First-principles data

phonons at Γ and the response to a field (r2SCAN+rVV10) run on Ba3Bi4 [Fdd2], temperature: 300, bands: hse06, carriers: holes, doping: 19 finished: static permittivity, as AMSET was given it = 21.1, polar phonon's effective energy = 11 meV
r²SCAN run on CdZnGe2P4 [I-4] finished: calculated band gap = 1.36 eV
phonons alone in r2SCAN, at 300 K run on ScTi₃B₆ (scandium titanium boride) [Amm2], spin-orbit: if heavy finished: phonon-limited resistivity at 300 K = 18.01 μΩ cm, mean free path of electrons at 300 K in r2SCAN, with any correction for spin-orbit coupling = 8.3 nm
isotropic Eliashberg theory in r2SCAN run on NaLiC₁₂ (sodium lithium carbide) [Pmmm], spin-orbit: if heavy finished: superconducting temperature by isotropic Eliashberg theory in r2SCAN, with any correction for spin-orbit coupling = 1.7 K
r2SCAN+U run on CaSnW₂O₈ (calcium tin tungsten oxide) [C2] finished: formation energy = -2.34 eV/atom
Boltzmann equation in r2SCAN+rVV10, with Li's mass set to 1 run on Li₂BeGe (lithium beryllium germanide) [F4̄3m], temperature: 300, mass of: Li, mass: 1.0 finished: mean lattice thermal conductivity at 300 K by the Boltzmann equation in r2SCAN, with one element's mass changed = 13.54 W/(m K), lattice thermal conductivity in its best direction at 300 K by the Boltzmann equation in r2SCAN, with one element's mass changed = 13.54 W/(m K), lattice thermal conductivity in its worst direction at 300 K by the Boltzmann equation in r2SCAN, with one element's mass changed = 13.54 W/(m K), ratio of the best direction's lattice thermal conductivity to the worst's at 300 K by the Boltzmann equation in r2SCAN, with one element's mass changed = 1.00, mean lattice thermal conductivity with one isotope of each element at 300 K by the Boltzmann equation in r2SCAN, with one element's mass changed = 15.76 W/(m K), mean width of the phonons, as a share of their frequency, at 300 K by the Boltzmann equation in r2SCAN, with one element's mass changed = 1.45 %
HSE06 run on YNb₃O₆ (yttrium niobium oxide) [R32] finished: net magnetic moment = 0.00 μB/atom
r²SCAN run on RbNaMgCl₄ (rubidium sodium magnesium chloride) [P2₁/c] finished: calculated band gap = 5.49 eV